Simulation summary

When the gas-phase reaction SeH(OH) → Se + H2O is calculated with CCSD(T)//PBE0-D3(BJ) (remark: not checked against measurements; the products need a change of spin), the one-step activation enthalpy at 298 K is 172.4 kJ/mol.

When the homogeneous gas-phase silylation step MoO<sub>2</sub>I<sub>2</sub> + SiH<sub>4</sub> → MoO<sub>2</sub>(SiH<sub>3</sub>)I + HI is calculated with PBE0-D3(BJ)//ωB97X-D3(BJ) (remark: not checked against measurements), the activation enthalpy ΔH‡ at 298 K for the singlet pathway from isolated reactants is 140.5 kJ/mol.

When the gas-phase protolysis CoCp2 + HI → CoCpI + CpH is calculated with PBE0-D3(BJ)//ωB97X-D3(BJ) (remark: the same calculation in ωB97M-V missed its lab check on activation energies), the ΔH<sub>act</sub> at 298 K (quartet PES, separated reactants as zero) is 41.3 kJ/mol.

We ran ωB97M(2)//PBE0-D3(BJ) on the gas-phase reaction InH2(OEt) → InH2(OH) + C2H4 (remark: not checked against measurements) and found that its one-step activation enthalpy at 298 K is 253.6 kJ/mol.

We ran ωB97M-V//PBE0-D3(BJ) on the gas-phase reaction Sb(SiMe3)3 + HF → Sb(SiMe3)2F + SiHMe3 (remark: not checked against measurements; the barrier from the reactants' complex may be much higher) and found that its enthalpy of activation at 298 K (one step, relative to separated reactants) is 189.9 kJ/mol, its single-step Gibbs energy of the transition state relative to separated reactants at 298 K and 1 bar is 227 kJ/mol, its single-step Gibbs energy of the transition state relative to separated reactants at 500 K and 1 bar is 254 kJ/mol and its single-step Gibbs energy of the transition state relative to separated reactants at 700 K and 1 bar is 280 kJ/mol.

We ran ωB97M-V//PBE0-D3(BJ) on the gas-phase reaction ZnCl(OEt) → ZnHCl + MeCHO (remark: not checked against measurements) and found that its one-step activation enthalpy at 298 K is 140.7 kJ/mol, its single-step Gibbs free energy barrier at 298 K and 1 bar is 143 kJ/mol, its single-step Gibbs free energy barrier at 500 K and 1 bar is 144 kJ/mol and its single-step Gibbs free energy barrier at 700 K and 1 bar is 145 kJ/mol.

We ran r2SCAN-D4//PBE0-D3(BJ) on the gas-phase reaction Ta(NtBu)(NMe2)3 + H2 → Ta(NtBu)H(NMe2)2 + HNMe2 (remark: not checked against measurements) and found that its enthalpy of activation at 298 K (one step, relative to separated reactants) is 97.2 kJ/mol.

We ran PBE0-D3(BJ)//ωB97X-D3(BJ) on the gas-phase abstraction Rh(acac)(cod) + OH → Rh(CH3C(O)CHC(CH2)O)(cod) + H2O (acac: acetylacetonate, cod: 1,5-cyclooctadiene) (remark: the same calculation in ωB97M-V missed its lab check on activation energies; part of the path wasn't followed, so the barrier may be higher) and found that its activation enthalpy at 298 K relative to the separated reactants on the doublet surface is -18.4 kJ/mol.

We ran PBE0-D3(BJ) on the gas-phase reaction Al(CH3CH(CH3)O)(CH3)2 → AlH(CH3)2 + CH3C(CH3)O (remark: the same calculation in ωB97M-V missed its lab check on main-group barriers; the saddle lies below the separated products) and found that its ΔH‡(298 K), single step is 130.2 kJ/mol and its ΔS‡ at 298 K and 1 bar for one step is -12 J/(mol K).

We ran PW6B95-D3(BJ)//ωB97X-D3(BJ) on the gas-phase oxidative addition Rh(C2H4)Cp + CH4 → RhH(C2H4)(CH3)Cp (remark: the same calculation in ωB97M-V missed its lab check on activation energies) and found that its activation enthalpy ΔH‡ at 298 K for the singlet pathway from isolated reactants is 8.1 kJ/mol.

We ran PBE0-D3(BJ)//ωB97X-D3(BJ) on the gas-phase protolysis MoO2Br2 + (CH3)2NNH2 → MoO2(CH3N(CH3)NH)Br + HBr (remark: the same calculation in ωB97M-V missed its lab check on activation energies; the saddle lies below the separated products) and found that its activation enthalpy ΔH‡ at 298 K for the singlet pathway from isolated reactants is -1.9 kJ/mol.

We ran ωB97M(2)//PBE0-D3(BJ) on the gas-phase reaction InH2(OMe) → InH + MeOH (remark: not checked against measurements) and found that its one-step activation enthalpy at 298 K is 184.6 kJ/mol.

When the gas-phase silylation Co(tmeda)Cl2 + SiH4 → Co(tmeda)(SiH3)Cl + HCl (tmeda: tetramethylethylenediamine) is calculated with ωB97M-V//ωB97X-D3(BJ) (remark: not checked against measurements), the ΔH<sub>act</sub> at 298 K (quartet PES, separated reactants as zero) is 159.7 kJ/mol.

When the gas-phase reaction InH2(NiPr2) → InH2(NHiPr) + propene is calculated with ωB97M-V//PBE0-D3(BJ) (remark: not checked against measurements), the one-step activation enthalpy at 298 K is 263.1 kJ/mol, the single-step Gibbs free energy barrier at 298 K and 1 bar is 261 kJ/mol, the single-step Gibbs free energy barrier at 500 K and 1 bar is 260 kJ/mol and the single-step Gibbs free energy barrier at 700 K and 1 bar is 260 kJ/mol.

When the homogeneous gas reaction in which Al(CH<sub>3</sub>)<sub>2</sub>Cl and Si<sub>2</sub>H<sub>6</sub> swap ligands to yield AlH(CH<sub>3</sub>)<sub>2</sub> and SiH<sub>3</sub>SiH<sub>2</sub>Cl is calculated with r2SCAN-D4//ωB97X-D3(BJ) (remark: not checked against measurements; the saddle lies below the separated products), the activation enthalpy ΔH‡ at 298 K for the singlet pathway from isolated reactants is 69.7 kJ/mol.

When the gas-phase reaction HCl + Si(NH2)(OSiH3)3 → NH3 + SiCl(OSiH3)3 (second reactant: a molecular model of an amino group on oxide; surface modeled: silicon oxynitride) is calculated with PBE0-D3(BJ)//ωB97X-D3(BJ) (remark: not checked against measurements), the activation enthalpy ΔH‡ at 298 K for the singlet pathway from isolated reactants is -3.3 kJ/mol.

When the gas-phase reaction BMe2(iBu) → BHMe2 + Me2C=CH2 is calculated with PBE0-D3(BJ)//ωB97M-V (remark: the same calculation in ωB97M-V missed its lab check; the saddle lies below the separated products), the one-step activation enthalpy at 298 K is 111.9 kJ/mol.

We ran r2SCAN-D4//ωB97X-D3(BJ) on the homogeneous gas reaction in which BBr<sub>3</sub> and SiH<sub>2</sub>Cl<sub>2</sub> swap ligands to yield BBr<sub>2</sub>Cl and SiH<sub>2</sub>BrCl (remark: not checked against measurements) and found that its activation enthalpy ΔH‡ at 298 K for the singlet pathway from isolated reactants is 106.1 kJ/mol.

We ran ωB97M-V//PBE0-D3(BJ) on the gas-phase reaction Co(EtCp)2 → Co + [CH3][CH2][C]1[CH][CH][CH]([CH]2[CH][CH][CH][C]2[CH2][CH3])[CH]1 (remark: this method missed its lab check on main-group barriers; the saddle lies below the separated products; spin-contaminated; a ground state's spin is unsure; a bond opens before this saddle, over an unknown barrier; the products need a change of spin) and found that its ΔH‡(298 K), single step is 296.6 kJ/mol.

We ran rev-vdW-DF2//PBE0-D3(BJ) on the gas-phase reaction OCHNCO → NHCO + CO (remark: the same calculation in ωB97M-V missed its lab check on main-group barriers) and found that its ΔH‡(298 K), single step is 209.9 kJ/mol.

We ran rev-vdW-DF2//PBE0-D3(BJ) on the gas-phase reaction Zn(C2H5)Cl → ZnHCl + C2H4 (remark: the same calculation in ωB97M-V missed its lab check on main-group barriers) and found that its ΔH‡(298 K), single step is 208.2 kJ/mol.

When the vapor-phase conversion of SiCl<sub>4</sub> and SiH<sub>3</sub> into SiCl<sub>3</sub> and SiH<sub>3</sub>Cl by an abstraction mechanism is calculated with PBE0-D3(BJ)//ωB97X-D3(BJ) (remark: the same calculation in ωB97M-V missed its lab check on activation energies), the activation enthalpy at 298 K relative to the separated reactants on the doublet surface is 52.5 kJ/mol.

We ran PBE0-D3(BJ) on the gas-phase reaction Si(NHiPr)(NMe2)3 → Si(NH2)(NMe2)3 + propene (remark: not checked against measurements) and found that its one-step activation enthalpy at 298 K is 288.3 kJ/mol and its Δ‡S (one step, 298 K, 1 bar) is 1 J/(mol K).

When the gas-phase reaction Co(EtCp)2 → Co(EtCp)(CH3) + cyclo[C(CH2)CHCHCHCH] is calculated with optB88-vdW//PBE0-D3(BJ) (remark: the same calculation in ωB97M-V missed its lab check on main-group barriers; the saddle lies below the separated products; a ground state's spin is unsure; a bond opens before this saddle, over an unknown barrier; the products need a change of spin), the ΔH‡(298 K), single step is 227.6 kJ/mol.